compound	symmetry	system	functional	remark	result	experimental value
InGaZnO4	No. 160	Tl atom occupying a Zn lattice site (TlZn), site fraction 1/4	HSE06	-	calculated widest gap in the density of states around EF 2.152 eV; calculated E_gap (HOMO-LUMO) 0.000 eV	undoped InGaZnO4 (R-3m): band gap 3.5 eV (single crystal)
rock-salt GaN	-	-	GW (G0W0 from r2SCAN)	-	calculated widest gap in the density of states around EF 1.792 eV; calculated E_gap (HOMO-LUMO) 1.792 eV	GaN (hexagonal, P63mc): band gap 3.44 eV (298 K)
Ga2Al3Sb5	I-4m2	-	HSE06	-	calculated widest gap in the density of states around EF 1.446 eV; calculated E_gap (HOMO-LUMO) 1.446 eV	-
Al2Si2O7	No. 14	neutral Si-on-Al antisite (SiAl), 44-site supercell	r2SCAN	-	calculated widest gap in the density of states around EF 2.851 eV; calculated E_gap (HOMO-LUMO) 1.762 eV	-
Na2InBiI6	No. 146	-	r2SCAN	-	calculated widest gap in the density of states around EF 1.853 eV; calculated E_gap (HOMO-LUMO) 1.853 eV	-
ordered Ge0.75Si0.25	No. 156	-	HSE06	-	calculated widest gap in the density of states around EF 0.697 eV; calculated E_gap (HOMO-LUMO) 0.697 eV	-
RbCrS2O8	No. 147	-	r2SCAN+rVV10	-	calculated widest gap in the density of states around EF 3.156 eV; calculated E_gap (HOMO-LUMO) 3.156 eV	-
WAlO4	No. 12	Se atom occupying an O lattice site (SeO) (site 3 of 3), site fraction 1/24	HSE06	-	calculated widest gap in the density of states around EF 2.015 eV; calculated E_gap (HOMO-LUMO) 2.015 eV	-
cubic spinel CdIn2O4	-	Ga atom occupying an In lattice site (GaIn), site fraction 1/16	SG4	-	calculated widest gap in the density of states around EF 0.959 eV; calculated E_gap (HOMO-LUMO) 0.959 eV	-
orthorhombic Cd2SnO4	-	Pt atom occupying a Cd lattice site (PtCd), site fraction 1/8	evGW0@r2SCAN	-	calculated widest gap in the density of states around EF 1.393 eV; calculated E_gap (HOMO-LUMO) 1.393 eV	-
KLi2Sb	No. 160	Bi atom occupying a Sb lattice site (BiSb), site fraction 1/8	RS-DDH	-	calculated widest gap in the density of states around EF 1.056 eV; calculated E_gap (HOMO-LUMO) 1.056 eV	-
Mg4SnSiO8	No. 12	neutral O monovacancy (VO) (next to 3 Mg and 1 Si), 28-site supercell	HLE17	-	calculated widest gap in the density of states around EF 2.131 eV; calculated E_gap (HOMO-LUMO) 1.329 eV	-
monazite-type CaSO4	P21/c	V substituting for S, 1 in 4	HSE12	doubtful	calculated widest gap in the density of states around EF 3.052 eV	-
Cs2AuCuSe2	No. 12	-	HSE06	-	calculated widest gap in the density of states around EF 2.420 eV; calculated E_gap (HOMO-LUMO) 2.420 eV	-
Rb2ThSnS4	No. 10	-	r2SCAN	-	calculated widest gap in the density of states around EF 1.691 eV; calculated E_gap (HOMO-LUMO) 1.691 eV	-
MgCd3Te4	Amm2	-	r2SCAN	-	calculated widest gap in the density of states around EF 1.522 eV; calculated E_gap (HOMO-LUMO) 1.522 eV	-
LiNbTe2	No. 194	vanadium atom occupying a Nb lattice site, site fraction 1/8	DD-r2SCANH	-	calculated widest gap in the density of states around EF 0.674 eV; calculated E_gap (HOMO-LUMO) 0.674 eV	-
MgHgZn2Te4	I-4	-	TASK	-	calculated widest gap in the density of states around EF 1.822 eV; calculated E_gap (HOMO-LUMO) 1.822 eV	-
SrGa4O7	No. 15	-	HISS	-	calculated widest gap in the density of states around EF 5.346 eV; calculated E_gap (HOMO-LUMO) 5.346 eV	-
Cu3PS4	No. 31	Te atom occupying a S lattice site (TeS) (site 1 of 3), site fraction 1/16	HSE06	-	calculated widest gap in the density of states around EF 1.846 eV; calculated E_gap (HOMO-LUMO) 1.846 eV	-
Zn2WO4	No. 15	In atom occupying a Zn lattice site (InZn), site fraction 1/8	HSE06	-	calculated widest gap in the density of states around EF 1.772 eV; calculated E_gap (HOMO-LUMO) 0.000 eV	-
Ca2Zn2P3	No. 2	As atom occupying a P lattice site (AsP) (next to 3 Ca and 4 Zn), site fraction 1/12	HSE06	-	calculated widest gap in the density of states around EF 1.030 eV; calculated E_gap (HOMO-LUMO) 1.030 eV	-
trigonal K2SiH6	-	neutral K monovacancy (VK), 54-site supercell	TASK	-	calculated widest gap in the density of states around EF 4.114 eV; calculated E_gap (HOMO-LUMO) 0.000 eV	-
MgZn7S4Se4	No. 1	-	HSE06	-	calculated widest gap in the density of states around EF 2.832 eV; calculated E_gap (HOMO-LUMO) 2.832 eV	-